{"compound": "Ag8As", "space_group": "I4/mmm, no. 139", "method": "r2SCAN", "absorptive part of the interband relative permittivity at 0.5 eV": 76, "absorptive part of the interband relative permittivity at 0.75 eV": 65, "absorptive part of the interband relative permittivity at 1 eV": 64, "absorptive part of the interband relative permittivity at 1.25 eV": 47, "absorptive part of the interband relative permittivity at 1.5 eV": 26, "absorptive part of the interband relative permittivity at 2 eV": 13}
{"compound": "SrLaPt2", "space_group": "P21/m", "method": "r2SCAN", "absorptive part of the interband relative permittivity at 0.5 eV": 39, "absorptive part of the interband relative permittivity at 0.75 eV": 14, "absorptive part of the interband relative permittivity at 1 eV": 11, "absorptive part of the interband relative permittivity at 1.25 eV": 10, "absorptive part of the interband relative permittivity at 1.5 eV": 12, "absorptive part of the interband relative permittivity at 2 eV": 15}
{"compound": "CaCuAlGe2", "space_group": "I-4m2, no. 119", "method": "r2SCAN", "absorptive part of the interband relative permittivity at 3 eV": 22, "absorptive part of the interband relative permittivity at 5 eV": 8.0}
{"compound": "Sc2Mg2Pd", "space_group": "I4/mmm, no. 139", "method": "r2SCAN", "absorptive part of the interband relative permittivity at 0.5 eV": 58, "absorptive part of the interband relative permittivity at 0.75 eV": 40, "absorptive part of the interband relative permittivity at 1 eV": 30, "absorptive part of the interband relative permittivity at 1.25 eV": 27, "absorptive part of the interband relative permittivity at 1.5 eV": 22, "absorptive part of the interband relative permittivity at 2 eV": 14}
{"compound": "EuCu6P2", "space_group": "P4/mmm, no. 123", "method": "r2SCAN", "absorptive part of the interband relative permittivity at 0.5 eV": 42, "absorptive part of the interband relative permittivity at 0.75 eV": 41, "absorptive part of the interband relative permittivity at 1 eV": 37, "absorptive part of the interband relative permittivity at 1.25 eV": 26, "absorptive part of the interband relative permittivity at 1.5 eV": 15, "absorptive part of the interband relative permittivity at 2 eV": 11}
{"compound": "PdSe2", "space_group": "R-3m, no. 166", "method": "r²SCAN+rVV10", "absorptive part of the interband relative permittivity at 3 eV": 11, "absorptive part of the interband relative permittivity at 5 eV": 4.5}
{"compound": "Y4Rh2Au", "space_group": "R-3m", "method": "r2SCAN", "absorptive part of the interband relative permittivity at 0.5 eV": 54, "absorptive part of the interband relative permittivity at 0.75 eV": 37, "absorptive part of the interband relative permittivity at 1 eV": 30, "absorptive part of the interband relative permittivity at 1.25 eV": 21, "absorptive part of the interband relative permittivity at 1.5 eV": 18, "absorptive part of the interband relative permittivity at 2 eV": 13}
{"compound": "Ca3AuN", "space_group": "Pnma", "method": "r2SCAN", "absorptive part of the interband relative permittivity at 0.5 eV": 70, "absorptive part of the interband relative permittivity at 0.75 eV": 18, "absorptive part of the interband relative permittivity at 1 eV": 7.1, "absorptive part of the interband relative permittivity at 1.25 eV": 4.2, "absorptive part of the interband relative permittivity at 1.5 eV": 3.6, "absorptive part of the interband relative permittivity at 2 eV": 2.2}
{"compound": "Ca2La3Pt2", "space_group": "C2/m", "method": "r2SCAN", "absorptive part of the interband relative permittivity at 0.5 eV": 68, "absorptive part of the interband relative permittivity at 0.75 eV": 47, "absorptive part of the interband relative permittivity at 1 eV": 37, "absorptive part of the interband relative permittivity at 1.25 eV": 29, "absorptive part of the interband relative permittivity at 1.5 eV": 23, "absorptive part of the interband relative permittivity at 2 eV": 12}
{"compound": "Sc4Rh2Cu3", "space_group": "C2/m, no. 12", "method": "r2SCAN", "absorptive part of the interband relative permittivity at 3 eV": 11, "absorptive part of the interband relative permittivity at 5 eV": 11}
{"compound": "LaOs2Al2B", "space_group": "P4/mmm, no. 123", "method": "r2SCAN", "absorptive part of the interband relative permittivity at 0.5 eV": 51, "absorptive part of the interband relative permittivity at 0.75 eV": 40, "absorptive part of the interband relative permittivity at 1 eV": 21, "absorptive part of the interband relative permittivity at 1.25 eV": 21, "absorptive part of the interband relative permittivity at 1.5 eV": 15, "absorptive part of the interband relative permittivity at 2 eV": 13}
{"compound": "NiPt2", "space_group": "Immm", "method": "r2SCAN", "absorptive part of the interband relative permittivity at 0.5 eV": 96, "absorptive part of the interband relative permittivity at 0.75 eV": 58, "absorptive part of the interband relative permittivity at 1 eV": 45, "absorptive part of the interband relative permittivity at 1.25 eV": 39, "absorptive part of the interband relative permittivity at 1.5 eV": 32, "absorptive part of the interband relative permittivity at 2 eV": 24}